According to PBE+D3(BJ), ScSbSeTe2 (#160) has an orientationally averaged effective hole mass (harmonic average) of 0.490 mₑ.
According to PBEsol, cubic perovskite barium titanate (remark: doubtful) has an orientationally averaged effective hole mass (harmonic average) of 1.079 mₑ.
At the PBEsol level, Pb4HfZrTi2O12 (I4mm) shows an orientationally averaged effective hole mass (harmonic average) of 0.506 mₑ, an energy of mixing ΔE_mix (reference states: Pb2ZrTiO6 and Pb2HfTiO6, both in space group P4mm) of 0.362 meV atom⁻¹ and a max. Γ phonon freq. (computed cell) of 828.9 1/cm.
According to PBE, AlInGa2O6 (#8) has an orientationally averaged effective hole mass (harmonic average) of 5.827 mₑ.
At the LDA level, a 2D form of β-indium monoselenide (#194) (2-layer-thick film) shows an orientationally averaged effective hole mass (harmonic average) of 2.285 mₑ.
According to LDA, ZrGeSi4N8 (#6) (remark: doubtful) has an orientationally averaged effective hole mass (harmonic average) of 1.433 mₑ.
At the LAK level, Ca2ScVO6 (#87) (remark: doubtful) shows an orientationally averaged effective hole mass (harmonic average) of 2.439 mₑ.
At the r2SCAN+rVV10 level, Hf2N2ClBr (#160) shows an orientationally averaged effective hole mass (harmonic average) of 1.099 mₑ.
At the PBE level, MgNiF4 (#65) (remark: doubtful) shows an orientationally averaged effective hole mass (harmonic average) of 8.690 mₑ.
At the LDA level, PbTiCl3I3 (#143) shows an orientationally averaged effective hole mass (harmonic average) of 1.525 mₑ.
According to r2SCAN+rVV10, a 2D form of InGaS2 (#160) (3-layer-thick film) has an orientationally averaged effective hole mass (harmonic average) of 3.112 mₑ.
According to PBE, MgZnSnO4 (#74) (remark: doubtful) has an orientationally averaged effective hole mass (harmonic average) of 2.277 mₑ.
According to r2SCAN+D3(BJ), a sheet of MoSeTe (P-3m1) (4 layers) has an orientationally averaged effective hole mass (harmonic average) of 0.808 mₑ.
According to LDA, BaCaSn2O6 (#225) (remark: doubtful) has an orientationally averaged effective hole mass (harmonic average) of 1.009 mₑ.
At the PBE+D3(BJ) level, a sheet of HfSSe (C2/m) (2 layers) shows an orientationally averaged effective hole mass (harmonic average) of 0.180 mₑ.
According to PBE+D3(BJ), In4Se3S (#8) has an orientationally averaged effective hole mass (harmonic average) of 0.154 mₑ.
According to rev-vdW-DF2, perovskite barium zirconium sulfide (remark: doubtful) has an orientationally averaged effective hole mass (harmonic average) of 0.370 mₑ.
According to PBE, Al3GaNAs3 (#8) has an orientationally averaged effective hole mass (harmonic average) of 0.223 mₑ and an energy of mixing ΔE_mix (reference states: Ga4NAs3 and Al4NAs3, both in space group I-42m) of -1.797 meV atom⁻¹.
According to r2SCAN+rVV10, Sn2PtS3Se3 (#8) has an orientationally averaged effective hole mass (harmonic average) of 0.655 mₑ.
At the revPBE+D3(BJ) level, InGaSe2 (#160) shows an orientationally averaged effective hole mass (harmonic average) of 0.139 mₑ.
According to LDA, Na4SeSO8 (#22) (remark: doubtful) has an orientationally averaged effective hole mass (harmonic average) of 3.967 mₑ.
According to r2SCAN, Cd4S2SeTe (#6) has an orientationally averaged effective hole mass (harmonic average) of 0.297 mₑ.
According to RPBE, YScAl2N4 (#119) has an orientationally averaged effective hole mass (harmonic average) of 0.442 mₑ.
At the rSCAN level, Ba4Zr2HfTiO12 (I4mm) (remark: doubtful) shows an orientationally averaged effective hole mass (harmonic average) of 1.263 mₑ.
At the revPBE+D3(BJ) level, Al5As4Sb (R3m) shows an orientationally averaged effective hole mass (harmonic average) of 0.287 mₑ.
According to rev-vdW-DF2, ZrSiO4 (Pmc21) (remark: doubtful) has an orientationally averaged effective hole mass (harmonic average) of 3.542 mₑ.
At the PBE+D3(BJ) level, In3Se2S (Cm) shows an orientationally averaged effective hole mass (harmonic average) of 0.156 mₑ.
According to LDA, GaAlPSb (#160) has an orientationally averaged effective hole mass (harmonic average) of 0.123 mₑ.
At the LDA level, Sr3ZrHf2O9 (Cmmm) (remark: doubtful) shows an orientationally averaged effective hole mass (harmonic average) of 1.194 mₑ.
According to PBE+D3(BJ), In2GaSe3 (#8) has an orientationally averaged effective hole mass (harmonic average) of 0.133 mₑ.
According to PBEsol, magnesium hafnate (#140) (remark: doubtful) has an orientationally averaged effective hole mass (harmonic average) of 0.748 mₑ.
According to PBEsol, monoclinic KH2N (remark: doubtful) has an orientationally averaged effective hole mass (harmonic average) of 1.325 mₑ.